With vdW-DF-cx, we obtain for tetragonal Mg4CuGa [I422] (+2.4% equibiaxial strain in (110)) a density of states within about 0.2 eV of the Fermi level of 0.358 states/eV per atom and a mean in-plane stress, positive in tension of 2.373 GPa.
Calculations on monoclinic Ag2Cu3Al5 [Cm] (-0.8% equibiaxial strain in (100)) with r2SCAN yield a density of states within about 0.2 eV of the Fermi level of 0.219 states/eV per atom, an energy relative to the unstrained cell of 1.235 meV/atom and a mean in-plane stress, positive in tension of -1.634 GPa.
With LDA, we obtain for LiNi2Al [P4/mmm] (on the lattice of MgNi2Al) a density of states within about 0.2 eV of the Fermi level of 0.459 states/eV per atom and a mean Fermi velocity of 4.939 10⁵ m/s.
With HSE06, we obtain for rhombohedral ScNiO3 [R-3c] a density of states within about 0.2 eV of the Fermi level of 0.085 states/eV per atom, a spin polarisation near the Fermi level of 100 % and a largest spin moment on one atom of 1.128 μB.